DFT results

Calculations on Ti₂V₃Ir (No. 166) with GGA-PBEsol yield a calculated band gap of 0.00 eV.
Calculations on the Cd₆SSe₅(100) surface (No. 65) (8.4 Å slab) with MS0 yield a calculated band gap of 0.00 eV.
Calculations on TiV2Nb2Cr2 (C2/m) with r²SCAN yield a calculated band gap of 0.00 eV.
Calculations on Y₄Co₄Ga (No. 12) with HISS yield a calculated band gap of 0.00 eV.